rev-vdW-DF2 run on (111) face of bare platinum, ordered monolayer of the carboxylic acid C8H8O2 (R-COOH → RCOO* + ½ H2, R = benzyl), 4.28 molecules/nm², 2 per cell (remark: this kind of calculation missed its lab check) finished: monolayer thickness (top atom of the uncoated surface to top atom of the molecules, excluding H) = 6.8 Å
rev-vdW-DF2 run on clean β-Mo₂N-structure W₂N(001), tetragonal phase, ordered monolayer of the carboxylic acid C19H38O2 (R-COOH → RCOO* + ½ H2, R = octadecyl), 5.46 molecules/nm², 1 per cell (remark: this kind of calculation missed its lab check) finished: monolayer thickness (top atom of the uncoated surface to top atom of the molecules, excluding H) = 23.5 Å
rev-vdW-DF2 run on bare Ti(0001), ordered monolayer of the phosphonic acid C4H11O3P (R-PO(OH)2 → RPO3H* + ½ H2, R = butyl), 3.85 molecules per nm², 2 per cell (remark: this kind of calculation missed its lab check; r2SCAN+rVV10's magnetism here may be an artefact; without spin, though the layer may be magnetic) finished: monolayer thickness (top atom of the uncoated surface to top atom of the molecules, excluding H) = 6.9 Å
rev-vdW-DF2 run on bare Ta(110), ordered monolayer of the alkyne C20H38 (R-C≡CH → RCC* + ½ H2, R = octadecyl), 3.72 molecules per nm², 2 per cell (remark: this kind of calculation missed its lab check) finished: monolayer thickness (top atom of the uncoated surface to top atom of the molecules, excluding H) = 17.3 Å